GaSc₃O₆ (space group R-3, #148), Pb_Sc (site 1 of 2), substituted fraction x = 1/12 / r²SCAN / net spin moment of the cell: 1 μB / largest spin moment on one atom: 0.170 μB